formula & symmetry & method & result \\
\hline
Y2MgIn & P4/mmm & r2SCAN & interband ε2 (0.5 eV) 3.9; interband ε2 (0.75 eV) 7.1; interband ε2 (1 eV) 19; interband ε2 (1.25 eV) 31; interband ε2 (1.5 eV) 30; interband ε2 (2 eV) 21 \\
PtPdSb & P4/nmm & r2SCAN & interband ε2 (0.5 eV) 36; interband ε2 (0.75 eV) 29; interband ε2 (1 eV) 33; interband ε2 (1.25 eV) 31; interband ε2 (1.5 eV) 22; interband ε2 (2 eV) 17 \\
InSnSbSe & R3m & r2SCAN+rVV10 & interband ε2 (3 eV) 14; interband ε2 (5 eV) 9.1 \\
In2Au8Sb & C2/m & r2SCAN & interband ε2 (3 eV) 8.1; interband ε2 (5 eV) 4.8 \\
AlGaIrCa & C2/m & r2SCAN & interband ε2 (3 eV) 9.1; interband ε2 (5 eV) 4.8 \\
TaW & Pm-3m & r2SCAN & interband ε2 (0.5 eV) 16; interband ε2 (0.75 eV) 16; interband ε2 (1 eV) 19; interband ε2 (1.25 eV) 21; interband ε2 (1.5 eV) 22; interband ε2 (2 eV) 14 \\
Ga2Rh4Sr3 & C2/m & r2SCAN & interband ε2 (3 eV) 10; interband ε2 (5 eV) 3.6 \\
MoWB & Fmmm & r2SCAN & interband ε2 (3 eV) 19; interband ε2 (5 eV) 15 \\
Ga2Ag4Ca & R-3m & r2SCAN & interband ε2 (3 eV) 3.2; interband ε2 (5 eV) 5.4 \\
Ca2NiGe & R3m & r2SCAN+rVV10 & interband ε2 (3 eV) 4.5; interband ε2 (5 eV) 4.3 \\
La2GeP & Cmcm & r2SCAN+rVV10 & interband ε2 (0.5 eV) 17; interband ε2 (0.75 eV) 14; interband ε2 (1 eV) 15; interband ε2 (1.25 eV) 15; interband ε2 (1.5 eV) 11; interband ε2 (2 eV) 10 \\
LaNiRh2B & P4/mmm & r2SCAN & interband ε2 (3 eV) 15; interband ε2 (5 eV) 12 \\
Ga3Cu2La & P6/mmm & r2SCAN & interband ε2 (0.5 eV) 23; interband ε2 (0.75 eV) 20; interband ε2 (1 eV) 29; interband ε2 (1.25 eV) 35; interband ε2 (1.5 eV) 39; interband ε2 (2 eV) 23 \\
GaMn2V2 & I4mm & r2SCAN & interband ε2 (0.5 eV) 9.6; interband ε2 (0.75 eV) 15; interband ε2 (1 eV) 25; interband ε2 (1.25 eV) 24; interband ε2 (1.5 eV) 20; interband ε2 (2 eV) 24 \\
Fe3CrSc2 & P63/mmc & r2SCAN & interband ε2 (0.5 eV) 52; interband ε2 (0.75 eV) 47; interband ε2 (1 eV) 46; interband ε2 (1.25 eV) 32; interband ε2 (1.5 eV) 25; interband ε2 (2 eV) 22 \\
NiB (nickel monoboride) & P212121 & r2SCAN & interband ε2 (3 eV) 11; interband ε2 (5 eV) 7.6 \\
CaAu4Zn6 & P-6m2 & r2SCAN & interband ε2 (3 eV) 4.6; interband ε2 (5 eV) 5.2 \\
L12 Ir3Sc & Pm-3m & r2SCAN & interband ε2 (3 eV) 14; interband ε2 (5 eV) 12 \\
Sc4C2O & R-3m & r2SCAN & interband ε2 (3 eV) 8.0; interband ε2 (5 eV) 6.7 \\
Mo3Nb5 & P4/mmm & r2SCAN & interband ε2 (3 eV) 21; interband ε2 (5 eV) 21 \\
Mo3N2 & R-3c & r2SCAN & interband ε2 (0.5 eV) 77; interband ε2 (0.75 eV) 69; interband ε2 (1 eV) 52; interband ε2 (1.25 eV) 36; interband ε2 (1.5 eV) 30; interband ε2 (2 eV) 26 \\
Ag2NiMg5 & Pbam & r2SCAN & interband ε2 (0.5 eV) 61; interband ε2 (0.75 eV) 31; interband ε2 (1 eV) 28; interband ε2 (1.25 eV) 31; interband ε2 (1.5 eV) 31; interband ε2 (2 eV) 17 \\
Ba2MgPd4Sn3 & P-4m2 & r2SCAN & interband ε2 (3 eV) 6.5; interband ε2 (5 eV) 5.3 \\
Cu2ScSi3 & C2/m & r2SCAN & interband ε2 (0.5 eV) 47; interband ε2 (0.75 eV) 44; interband ε2 (1 eV) 32; interband ε2 (1.25 eV) 29; interband ε2 (1.5 eV) 26; interband ε2 (2 eV) 26 \\